DFT results

| crystal | space group | case | method | remark | result |
|---|---|---|---|---|---|
| TaNb6C3N4 | Cm, no. 8 | O_N defect (site 4 of 4), substituted fraction x = 1/12 | r²SCAN | - | density of states within about 0.4 eV of the Fermi energy 0.436 states/eV per atom |
| pyrite-type PbO2 | Pa-3, no. 205 | Nb_Pb defect, substituted fraction x = 1/16 | HSE06 | doubtful: it includes the strain energy of another functional's geometry | substitution energy E_sub -7.26 eV |
| Pd10Au2In3Bi | Pmmm, no. 47 | - | r²SCAN | - | excess enthalpy over a mechanical mixture of I4/mmm Pd5AuIn2 and I4/mmm Pd5AuBi2 -22.90 meV per atom |
| Ba3Ag2 | R-3, no. 148 | Li_Ag defect, substituted fraction x = 1/12 | PBEsol | - | density of states within about 0.4 eV of the Fermi energy 1.001 states/eV per atom |
| Zr3Ta4C7 | C2/m, no. 12 | Sc_Zr defect (site 1 of 2), substituted fraction x = 1/9 | HSE06 | - | density of states within about 0.4 eV of the Fermi energy 0.199 states/eV per atom |
| La4HfAs5 | I4 | Sn substituting for As (next to 2 Hf and 4 La), 1 in 15 | vdW-DF-C09 | doubtful: it includes the strain energy of another functional's geometry | substitution energy E_sub 1.82 eV |
| Ni3O4 | Cmmm, no. 65 | neutral V_O defect (4-fold site), 28-atom cell, O-rich growth conditions | r²SCAN | doubtful: the cells may be in different spin or electronic states, so their differences needn't come from the stated change | E_form -3.86 eV |
| IrRh3 | Pmmm | (110) surface, 6.6 Å film | r²SCAN+SOC | - | work function 5.15 eV |
| Au4Ag3Cd2 | C2/m, no. 12 | - | r²SCAN | - | K_0 117 GPa |
| KMgAgSe2 | P2/c, no. 13 | - | PBEsol | - | electron band mass 0.38 m_0 |
| TiSi6C7 | Imm2, no. 44 | - | PET-MAD-S 1.6 (machine-learned potential) | - | shear modulus (VRH average) 141.3 GPa; Young's modulus (Voigt–Reuss–Hill average) 345.0 GPa; VRH Poisson's ratio 0.221 |
| Si7C | I-42m, no. 121 | - | r²SCAN+rVV10 | - | ΔE_f 0.08 eV atom⁻¹ |